MACE-MPA-0 (machine-learned potential) predicts that Ga5N2As2Sb (space group R3m) (remark: without LO-TO splitting) has a highest zone-center phonon frequency of 548 cm-1.
PET-OMat-S (machine-learned potential) gives V2Ru (space group P-3m1) (remark: without LO-TO splitting) a highest zone-center phonon frequency of 273 cm-1.